Calculated properties

Formula; Space group; Method; Remark; net magnetization [μB per atom]
ScCr2Co; P4mm, no. 99; DFT-r2SCAN; -; 0.00
K4LiSn2N3; P4_12_12, no. 92; DFT-r2SCAN; -; 0.10
orthorhombic indium monosulfide; -; r²SCAN+rVV10; -; 0.00
MgGa2As2; R-3m, no. 166; r²SCAN+rVV10; -; 0.00
SrPtF6; R-3m, no. 166; DFT-r2SCAN; -; 0.00
SrYGaTe4; P4_122, no. 91; DFT-r2SCAN; -; 0.00
BiGeTe3; R-3; r²SCAN+rVV10; -; 0.00
GaF3; R-3c; DFT-r2SCAN; -; 0.00
YTiNi; P4/nmm, no. 129; DFT-r2SCAN; -; 0.00
Ba3BiSnO4; P-1, no. 2; DFT-r2SCAN; -; 0.00
B4O3N2; Fdd2, no. 43; DFT-r2SCAN; -; 0.00
Ga2Mo4O9; P-3c1, no. 165; r²SCAN+U; -; 0.00
Ba5Mo2Tc3O15; P6_3/mmc, no. 194; SCAN; -; 0.00
PbFe2O4; P1; DFT-HSE06; -; 0.00
Ni3Mo8N12; P-31m, no. 162; DFT-r2SCAN; the magnetic order is undecided; 0.08
LaYCo2Ru2; Imm2; DFT-PBEsol; -; 0.00
CuNiO3; Imm2, no. 44; DFT-r2SCAN; the magnetic order is undecided; 0.22
Sc4NiZn; F-43m; DFT-r2SCAN; -; 0.00
CoSnO4; P2/m, no. 10; r²SCAN+U+rVV10; -; 0.04
AuAlSi2; Imm2, no. 44; DFT-r2SCAN; -; 0.00
Ti2SeS2; C2/c; r²SCAN+rVV10; the magnetic order is undecided; 0.05
LaAu2InO4; Cmcm, no. 63; DFT-r2SCAN; -; 0.00
Mn3Cu4Si; C2, no. 5; DFT-r2SCAN; -; 0.00
NaCaNi2N2; P4_2/nnm, no. 134; DFT-r2SCAN; the magnetic order is undecided; 0.00